Simulation summary

formula & space group & system & theory & remark & result \\
\hline
CH$_2$OH(ads) on Ru(10$\bar{1}$5) at a preadsorbed TMM coverage of 2.2 nm⁻² & - & 1.35 nm² cell, tmm: trimethylenemethane & rev-vdW-DF2 & the layer rearranges into a lower form than its reference; the search may have missed a lower arrangement of the layer & shortest bond from adsorbate C to surface Ru 2.14 Å; shortest bond from adsorbate H to surface Ru 1.91 Å; longest C-H bond length within the adsorbate 1.18 Å; C-O bond length within the adsorbate 1.41 Å; O-H bond length within the adsorbate 0.99 Å \\
amorphous Si$_3$N$_4$ functionalized with NH$_2$ (4.3/nm²) and NH (4.3/nm²) & - & etch step (*N)2SiF2 + HF(g) → (*N)SiF3 + *NH (HF breaking the Si-N back bond; once the site has reacted with 1 HF), at the Si that starts bonded to F at 1.59, F at 1.60, N at 1.72 and N at 1.73 Å, whose 1.72 Å bond breaks, 1.16 nm² cell & rev-vdW-DF2//r²SCAN+rVV10 & not checked against measurements; its edge-sharing tetrahedra may be unusually reactive; one patch of a glass that a learned potential made; one site of one small amorphous model; the surface is metastable, as it has a lower form & reaction energy (from the separated reactants to the product) -0.91 eV \\
HfSiO4 & I41/amd & B on Si's site next to P on Si's site, charge -1, spin 1/2, about C1 symmetry, nucleus: B with 4 O at 1.50 to 1.51 Å, part of the defect, 3.79 Å from the atom with the most spin & HSE06 & this charge is never the stable one; in a test radical the isotropic part was over 25% off the all-electron value & principal ¹¹B hyperfine value (smallest in size) -0.32 MHz; principal ¹¹B hyperfine value (middle in size) -0.39 MHz; principal ¹¹B hyperfine value (largest in size) 0.54 MHz; core-polarization part of the isotropic ¹¹B hyperfine coupling 0.00 MHz \\
N_3≡Ge configuration, Ge substituting for the dangling-bond Ga, near the interface of Si$_3$N$_4$ on the polar Al$_{0.25}$Ga$_{0.75}$N faces & - & 0.6 Å into the Al0.25Ga0.75N from interface 1, the metal face, (0001), of Al0.25Ga0.75N against Si3N4 & HSE06 & one site in one model & net spin moment (charge state -2) 0.00 μB; length of the Ge atom's shortest bond, to N (charge state -2) 2.063 Å; intrinsic atomic orbital (IAO) charge of the Ge atom (charge state -2) 0.55 e \\
ZrCp(NMe2)3 adsorbed on aminated monoclinic HfO2(001), with 3.8 bridging NH2 and 3.8 bridging OH per nm² & - & coverage 0.95 per nm², intact & r²SCAN+rVV10 & not checked against measurements; the surface is metastable, as it has a lower form & adsorption energy (negative if bound) -1.09 eV \\
amorphous In-Zn oxide (In:Zn = 2:1) & - & Zn atom (neighbours O at 1.96, 2.00, 2.06 and 2.14 Å; H at 1.67 Å; nearest metal In at 3.00 Å; 1.67 Å from the defect) at interstitial H (charge -1; as H on metal; nearest metals Zn at 1.7 Å, In at 1.9 Å, In at 2.7 Å, In at 3.1 Å and In at 3.2 Å) & HSE06 ΔSCF on r²SCAN geometries & not checked against measurements; a learned potential made the glass; usually not the lowest form at this charge; without the cell's charged background, about 0.2 eV higher per unit of positive charge & core-level Zn 2p binding-energy shift (relative to its element's mean in the defect-free film) -0.46 eV \\
Al$_7$BN$_8$ & Cm, No. 8 & interstitial Au atom, an ordered alloy & r²SCAN with HSE06 band edges & a lower state may be missing; spin-orbit coupling matters here, and is left out; less sure for a partly filled d or f shell; a charge may not be stable; the host's gap may be too narrow & transition level above valence band (+2/+1) 0.24 eV; transition level below conduction band (+2/+1) 4.84 eV; transition level above valence band (-1/-2) 4.59 eV; transition level below conduction band (-1/-2) 0.50 eV \\
free-standing wurtzite (P6_3mc) GaN(0001) slab with 10 cation layers & - & 2×2 cell, with 1 × (N³⁻ added on the positive face and N³⁻ taken off on the negative face) per 35 Å² cell & r²SCAN+rVV10 & not checked against measurements & effective coordination number in cation layer 7 (counted from the polarization's positive face) 4.0; effective coordination number in cation layer 8 (counted from the polarization's positive face) 4.0; effective coordination number in cation layer 9 (counted from the polarization's positive face) 4.0; effective coordination number in cation layer 10 (counted from the polarization's positive face) 3.1 \\